Computed values

orthorhombic RbAu2As (space group Pnma); DFT (r2SCAN); theoretical bandgap energy: 1.55 eV
monoclinic La2(CN2)3 (space group C2/m); DFT (r2SCAN); theoretical bandgap energy: 3.05 eV